First-principles data

bare InP(110), etch step CH3Cl(g) → CH3 (on 1 P) + Cl (on 1 In) (CH3Cl breaking its C-Cl bond), 1.47 nm² cell by HSE06-D3(BJ)//r2SCAN+rVV10 (remark: not checked against measurements) => adsorption energy before reaction (negative if bound) -0.63 eV, reaction energy (from the separated reactants to the product) -1.88 eV
hydroxylated cubic bixbyite Y2O3(111) with 3.1 bridging OH groups per nm², reaction O-H* + Y(MeCp)3 → O-Y(MeCp)2* + MeCpH (first ligand exchange), surface cell area 1.94 nm² by RPBE//r2SCAN+rVV10 (remark: not checked against measurements) => adsorption energy before reaction (negative if bound) 0.46 eV, reaction energy (from the separated reactants to the separated products) 0.23 eV, reaction energy (from the separated reactants to the separated products, at the best site found) -0.04 eV, reaction energy (from the separated reactants to the adsorbed products, before desorption) 0.70 eV, desorption energy of the gaseous product -0.48 eV